| crystal | system | method | remark | initial-state O 1s binding-energy shift (relative to its element's mean in the defect-free film) [eV] | initial-state O 1s binding-energy shift (relative to the same atom without the defect) [eV] |
|---|---|---|---|---|---|
| glassy InGaZnO4 | O atom (bonded to 1 In and 2 Ga; 2.56 Å from the defect) at an O vacancy holding one H (charge +1; as H on metal; the missing O was bonded to 3 In and 1 Ga; nearest metals In at 2.2 Å, Ga at 2.3 Å, In at 2.3 Å, In at 2.7 Å and Ga at 3.6 Å) | DFT-r2SCAN | not checked against measurements; a learned potential made the glass; without the cell's charged background, about 0.2 eV higher per unit of positive charge; with the core hole its sign may differ | -0.19 | -0.22 |